Computed values

Within r2SCAN+rVV10 with HSE06 band edges, Sn_Se in orthorhombic tin(II) selenide (space group Pnma) (remark: further charges may be stable) is found to have a number of singly occupied orbitals in the +4 charge state of 0.00, a number of singly occupied orbitals in the 0 charge state of 0.00, a number of singly occupied orbitals in the -1 charge state of 1 and a number of singly occupied orbitals in the -2 charge state of 0.00. Within r2SCAN with HSE06 band edges, Nb_Ti in lead titanium oxide (space group C2/c) (site 4e at 0 0.7 0.25) is found to have a number of singly occupied orbitals in the +1 charge state of 0.00, a number of singly occupied orbitals in the 0 charge state of 1 and a number of singly occupied orbitals in the -1 charge state of 0.00. Ni_Li in LiAlSi2O6 (space group C2/c) was studied in r2SCAN with HSE06 band edges (remark: further charges may be stable), where its number of singly occupied orbitals in the +1 charge state equals 2, its number of singly occupied orbitals in the 0 charge state equals 1, its number of singly occupied orbitals in the -1 charge state equals 0.00 and its number of singly occupied orbitals in the -3 charge state equals 0.00. V_Hf in Sr2Hf3O8 (space group C2/m) (site 4h at 0 0.26 0.5) was studied in r2SCAN with HSE06 band edges (remark: further charges may be stable), where its number of singly occupied orbitals in the -4 charge state equals 0.00.